Ni2MoSe5 (space group P-3m1, #164) by r2SCAN+rVV10 → maximum on-site magnetic moment 0.59 μ_B, saturation magnetization 0.00 T, magnitude of the spin polarisation P at the Fermi energy 0.00 %, energy advantage of parallel spin alignment over the best alternative arrangement -17 meV per magnetic atom
CuPd2Te2 (space group C2, #5) by r2SCAN+rVV10 → magnetic moment per atom 0.0 μ_B/atom
Ti2MoC3 (space group Pnma) by DFT-r2SCAN → volume 10 Å³ per atom
CoNi3B2 (space group Fmm2) by DFT-r2SCAN → enthalpy of formation -0.2 eV/atom
Nb5VS8 (space group Pbam, #55) by DFT-r2SCAN → enthalpy of formation -1.3 eV/atom
NiSc3O6 (space group Pa-3) by r2SCAN+U → enthalpy of formation -3.1 eV/atom
In4As3P (space group P-43m, #215) by G0W0@r2SCAN (with r2SCAN's spin-orbit coupling added) → computed G0W0+SOC direct band gap 0.50 eV, computed direct QP gap minus fundamental QP gap (G_0W_0, SOC included) 0.00 eV
ThFe2GaC (space group Cmcm, #63) by DFT-r2SCAN → density 9.13 g/cm^3, energy above the lowest-energy combination of other phases 53 meV atom⁻¹, cohesive energy of the solid 5.43 eV/atom, N(EF) 0.32 per eV per atom
IrSbTe (space group P213, #198) by r2SCAN+rVV10 → volume 22 Å³ per atom
CoO (space group Ama2) by r2SCAN+U → density 6.43 g/cm^3, energy above the lowest-energy combination of other phases 148 meV atom⁻¹ [experiment: CoO (Fm-3m): density 6.44 g/cm³ (single crystal, 298 K)]
NbNiAs2 (space group Pnma), no spin by r2SCAN+rVV10 → density 7.97 g/cm^3, cohesive energy of the solid 4.85 eV/atom, N(EF) 0.565 per eV per atom
CsCe(BO3)(CO3) (space group Cc, #9) by r2SCAN+rVV10 → enthalpy of formation -2.5 eV/atom